At the r2SCAN+rVV10//rev-vdW-DF2 level, the reaction CHC* + O* → C2* + OH* on Rh(100) (remark: not checked against measurements) shows a reaction energy at infinite separation of the adsorbed species of 0.76 eV.

At the rev-vdW-DF2 level, OC(O)CFO* → CFO* + CO$_{2}$* on Ir(100) (remark: not checked against measurements) shows a reaction energy at infinite separation of the adsorbed species of -0.82 eV.